Computed values

Within HSE06, rhombohedral BiBa2SbO6 (remark: doubtful: the cell and its end members may not have kept one structure) is found to have an alloy formation enthalpy from the R-3 parent compounds BaBiO3 and BaSbO3 of -142.9 meV atom⁻¹.